Simulation summary

tetragonal La₂Ir₃NiP₄ (P-4m2, tetragonal), +3.6% shear strain between [110] and [001] by SCAN+rVV10 => calculated energy band gap 0.0 eV
monoclinic ZrTi₄Ir (C2/m, monoclinic), +2.25% biaxial strain in the (001) plane by GGA-PBEsol => calculated energy band gap 0.0 eV
monoclinic SrGaTaO₅ (C2/c, monoclinic) by r²SCAN => calculated energy band gap 4.1 eV
LaMoN3 (P21/m), -2% biaxial strain in the (001) plane by HSE => calculated energy band gap 2.3 eV
monoclinic RuNi₂Cu₃ (Pm, monoclinic) by GGA-PBEsol => calculated energy band gap 0.0 eV
tetragonal NbFeBC (P4/nmm, tetragonal) by HSE => calculated energy band gap 0.0 eV
hexagonal CaZnSi (P6₃/mmc, hexagonal), -1.5% biaxial strain in the (0001) plane by r²SCAN => calculated energy band gap 0.0 eV
tetragonal Sr₃Sc₂O₆ (I4/mmm, tetragonal) by HSE => calculated energy band gap 4.0 eV